Simulation summary

CH3CH2CH2CH3 adsorbed on Al/Cu-terminated η2-CuAl(001) (axes b < c < a); rev-vdW-DF2; longest C–C bond in the adsorbed species 1.53 Å